| compound | space group | method | calculated direct gap Eg^dir [eV] |
|---|---|---|---|
| lithium indium niobium fluoride LiIn₇Nb₈F₄₈ | R3̄, #148 | HSE06 hybrid DFT | 3.74 |